Simulation summary

VRe₂ intermetallic in Fd3̄m, keeping the VMn₂ lattice | PBEsol+DMFT | long-time d-shell moment in the paramagnet (maximum over sites): 0.302 Bohr magnetons | largest instantaneous d-electron local moment: 1.840 Bohr magnetons | quasiparticle mass renormalisation: 1.193
cobalt lithium silicide Co₂LiSi in Fm3̄m | PBEsol+DMFT | long-time d-shell moment in the paramagnet (maximum over sites): 0.111 Bohr magnetons | largest instantaneous d-electron local moment: 1.333 Bohr magnetons | quasiparticle mass renormalisation: 1.380
CrKCs₂BrCl₅ in I4mm | PBEsol+DMFT | long-time d-shell moment in the paramagnet (maximum over sites): 3.063 Bohr magnetons | largest instantaneous d-electron local moment: 3.222 Bohr magnetons
LuMnAl in Imma | PBEsol+DMFT | long-time d-shell moment in the paramagnet (maximum over sites): 2.272 Bohr magnetons | largest instantaneous d-electron local moment: 2.861 Bohr magnetons
manganese oxide MnO in P6₃mc | PBEsol+DMFT | long-time d-shell moment in the paramagnet (maximum over sites): 4.828 Bohr magnetons | largest instantaneous d-electron local moment: 4.845 Bohr magnetons
Pt₃RhCo₆ intermetallic in P3m1 | PBEsol+DMFT | long-time d-shell moment in the paramagnet (maximum over sites): 1.362 Bohr magnetons | largest instantaneous d-electron local moment: 1.820 Bohr magnetons | quasiparticle mass renormalisation: 2.557
FeRu7 in Fm-3m | PBEsol+DMFT | long-time d-shell moment in the paramagnet (maximum over sites): 1.039 Bohr magnetons | largest instantaneous d-electron local moment: 2.116 Bohr magnetons | quasiparticle mass renormalisation: 1.506
ZnNi₅ intermetallic in Cmmm, under uniaxial strain of -1.5% in the [100] direction | PBEsol+DMFT | long-time d-shell moment in the paramagnet (maximum over sites): 0.250 Bohr magnetons | largest instantaneous d-electron local moment: 1.012 Bohr magnetons | quasiparticle mass renormalisation: 2.033
NbOCl2 in C2/m | PBEsol+DMFT | long-time d-shell moment in the paramagnet (maximum over sites): 0.000 Bohr magnetons | largest instantaneous d-electron local moment: 1.460 Bohr magnetons
CsCl-type InRh | PBEsol+DMFT | long-time d-shell moment in the paramagnet (maximum over sites): 0.093 Bohr magnetons | largest instantaneous d-electron local moment: 1.143 Bohr magnetons | quasiparticle mass renormalisation: 1.144
MgV3N in Pm-3m, on the lattice of MgTi3N | PBEsol+DMFT | long-time d-shell moment in the paramagnet (maximum over sites): 1.111 Bohr magnetons | largest instantaneous d-electron local moment: 2.266 Bohr magnetons | quasiparticle mass renormalisation: 2.225
chromium manganese arsenide CrMnAs₂ in Pmn2₁, (100) biaxial strain, ε = +1% | PBEsol+DMFT | long-time d-shell moment in the paramagnet (maximum over sites): 1.821 Bohr magnetons | largest instantaneous d-electron local moment: 2.541 Bohr magnetons
CrNi₂Ga intermetallic in Pm3̄m | PBEsol+DMFT (remark: not the ground state) | long-time d-shell moment in the paramagnet (maximum over sites): 3.202 Bohr magnetons | largest instantaneous d-electron local moment: 3.517 Bohr magnetons
alpha-NiMoO4 in C2/m | PBEsol+DMFT | long-time d-shell moment in the paramagnet (maximum over sites): 1.843 Bohr magnetons | largest instantaneous d-electron local moment: 1.894 Bohr magnetons
TiNb₃W₃Al intermetallic in R3 | PBEsol+DMFT | long-time d-shell moment in the paramagnet (maximum over sites): 0.066 Bohr magnetons | largest instantaneous d-electron local moment: 1.727 Bohr magnetons | quasiparticle mass renormalisation: 1.061
Cs2NbBr6 in C2/m, on the lattice of Tl2NbBr6 | PBEsol+DMFT | long-time d-shell moment in the paramagnet (maximum over sites): 0.927 Bohr magnetons | largest instantaneous d-electron local moment: 1.679 Bohr magnetons
BaCaMn4Sb4 in Pm | PBEsol+DMFT | long-time d-shell moment in the paramagnet (maximum over sites): 3.134 Bohr magnetons | largest instantaneous d-electron local moment: 3.388 Bohr magnetons
barium hafnium titanium oxide Ba₄Hf₃TiO₁₁ in P4mm | PBEsol+DMFT | long-time d-shell moment in the paramagnet (maximum over sites): 0.965 Bohr magnetons | largest instantaneous d-electron local moment: 1.447 Bohr magnetons
hafnium molybdenum zirconium nitride HfMoZr₄N₆ in Pm, under uniaxial strain of -1.2% in the [001] direction | PBEsol+DMFT | long-time d-shell moment in the paramagnet (maximum over sites): 0.124 Bohr magnetons | largest instantaneous d-electron local moment: 1.631 Bohr magnetons | quasiparticle mass renormalisation: 1.058
LiZrCoSi in P-43m | PBEsol+DMFT | long-time d-shell moment in the paramagnet (maximum over sites): 0.705 Bohr magnetons | largest instantaneous d-electron local moment: 1.460 Bohr magnetons | quasiparticle mass renormalisation: 1.620
molybdenum indium gallium oxide Mo₂InGaO₈ in Imm2, P = 5 GPa | PBEsol+DMFT | long-time d-shell moment in the paramagnet (maximum over sites): 1.338 Bohr magnetons | largest instantaneous d-electron local moment: 1.940 Bohr magnetons
Fe₆SiN₂ in P3̄1m, P = 15 GPa | PBEsol+DMFT | long-time d-shell moment in the paramagnet (maximum over sites): 0.720 Bohr magnetons | largest instantaneous d-electron local moment: 1.894 Bohr magnetons | quasiparticle mass renormalisation: 2.034
monoclinic VTe₂, strained +3.6% in shear between [100] and [010] | PBEsol+DMFT | long-time d-shell moment in the paramagnet (maximum over sites): 0.912 Bohr magnetons | largest instantaneous d-electron local moment: 2.115 Bohr magnetons | quasiparticle mass renormalisation: 1.652
strontium copper selenide SrCuSe₂ in Cmcm | PBEsol+DMFT | long-time d-shell moment in the paramagnet (maximum over sites): 0.004 Bohr magnetons | largest instantaneous d-electron local moment: 0.427 Bohr magnetons | quasiparticle mass renormalisation: 1.006
H₆VO₃F₃ in R3m | PBEsol+DMFT | long-time d-shell moment in the paramagnet (maximum over sites): 1.979 Bohr magnetons | largest instantaneous d-electron local moment: 2.126 Bohr magnetons
lanthanum manganese tin nitride LaMn₂Sn₂N in Cmmm, keeping the LaMn₂Ge₂N lattice | PBEsol+DMFT | long-time d-shell moment in the paramagnet (maximum over sites): 2.265 Bohr magnetons | largest instantaneous d-electron local moment: 2.764 Bohr magnetons
D019 GaFe₃ in P6₃/mmc, (0001) biaxial strain, ε = -1.5% | PBEsol+DMFT | long-time d-shell moment in the paramagnet (maximum over sites): 1.403 Bohr magnetons | largest instantaneous d-electron local moment: 2.152 Bohr magnetons | quasiparticle mass renormalisation: 3.591
manganese rhodium silicide MnRhSi₂ in P2₁, keeping the MnCoSi₂ lattice | PBEsol+DMFT | long-time d-shell moment in the paramagnet (maximum over sites): 0.442 Bohr magnetons | largest instantaneous d-electron local moment: 1.815 Bohr magnetons | quasiparticle mass renormalisation: 1.456
TaRu in P4/mmm, -1% biaxial strain in the (100) plane | PBEsol+DMFT | long-time d-shell moment in the paramagnet (maximum over sites): 0.106 Bohr magnetons | largest instantaneous d-electron local moment: 1.499 Bohr magnetons | quasiparticle mass renormalisation: 1.080
TiOF2 in P4/mmm | PBEsol+DMFT | long-time d-shell moment in the paramagnet (maximum over sites): 0.000 Bohr magnetons | largest instantaneous d-electron local moment: 1.092 Bohr magnetons
Ti₂CoZn intermetallic in P4/mmm | PBEsol+DMFT | long-time d-shell moment in the paramagnet (maximum over sites): 0.448 Bohr magnetons | largest instantaneous d-electron local moment: 1.683 Bohr magnetons | quasiparticle mass renormalisation: 1.506
zirconium molybdenum tin selenide ZrMoSnSe₆ in P3m1 | PBEsol+DMFT | long-time d-shell moment in the paramagnet (maximum over sites): 0.605 Bohr magnetons | largest instantaneous d-electron local moment: 1.994 Bohr magnetons | quasiparticle mass renormalisation: 1.464